Calculated properties

1. Na2NiO4Zn (P2/c), neutral Na vacancy defect: r2SCAN+U with the RPA's correction Na vacancy formation energy with RPA correction 3.81 eV